Calculated properties

We ran r2SCAN+rVV10 on the (102) facet of OsRu2V5 (space group No. 139) and found that its workfunction is 3.91 eV.
We ran r2SCAN+rVV10 on the (010) facet of Cu2Y7Te2 (space group No. 44) and found that its workfunction is 3.61 eV.